First-principles data

LAK on r²SCAN geometries run on amorphous InGaZnO4 quenched at 3 K/ps, H atom (neighbours Zn at 1.66 Å (which has 4 O); nearest O at 2.10 and 2.19 Å) at interstitial H (charge 0; as H on metal; nearest metals Zn at 1.7 Å, Ga at 2.2 Å, Ga at 2.7 Å, In at 2.9 Å and Zn at 3.2 Å) (remark: a learned potential made the glass; this form is never the stable one in HSE06) finished: integrated s spin density within the atom's PAW sphere = 0.209 electrons
LAK on r²SCAN geometries run on amorphous indium gallium zinc oxide with an atomic ratio of In:Ga:Zn = 1:2:1, Zn atom (neighbours O at 1.92, 1.96, 1.97 and 2.10 Å; nearest metal Ga at 2.89 Å; 4.57 Å from the defect) at an O vacancy (charge +1; the missing O was bonded to 1 In and 2 Ga; nearest metals Ga at 1.7 Å, In at 2.7 Å, Ga at 2.9 Å, Ga at 3.0 Å and Zn at 3.1 Å) (remark: a learned potential made the glass; this form is never the stable one in HSE06) finished: integrated s spin density within the atom's PAW sphere = 0.002 electrons, atomic p spin population (PAW sphere) = 0.002 electrons, d component of the site-projected spin magnetisation (PAW sphere) = 0.002 electrons
HSE06 on r²SCAN geometries run on amorphous indium gallium zinc oxide with an atomic ratio of In:Ga:Zn = 1:3:6, O atom (neighbours Zn at 1.90 Å (which has 3 O), Ga at 1.92 Å (4 O), Zn at 2.02 Å (4 O); 2.32 Å from the defect) at an O vacancy (charge +1; the missing O was bonded to 1 Ga and 3 Zn; nearest metals Ga at 1.6 Å, Zn at 2.0 Å, Zn at 2.0 Å, Zn at 2.6 Å and Zn at 3.5 Å) (remark: a learned potential made the glass; this form is never the stable one in HSE06) finished: integrated s spin density within the atom's PAW sphere = 0.006 electrons, atomic p spin population (PAW sphere) = 0.051 electrons
LAK on r²SCAN geometries run on amorphous gallium-zinc oxide (1:1 Ga:Zn), Zn atom (neighbours O at 1.93, 1.98, 1.99 and 2.04 Å; nearest metal Zn at 3.17 Å; 2.86 Å from the defect) at interstitial H (charge 0; as H on metal; nearest metals Zn at 1.7 Å, Zn at 2.4 Å, Ga at 2.6 Å, Zn at 2.9 Å and Ga at 3.0 Å) (remark: a learned potential made the glass; this form is never the stable one in HSE06) finished: integrated s spin density within the atom's PAW sphere = -0.001 electrons, atomic p spin population (PAW sphere) = -0.001 electrons, d component of the site-projected spin magnetisation (PAW sphere) = 0.001 electrons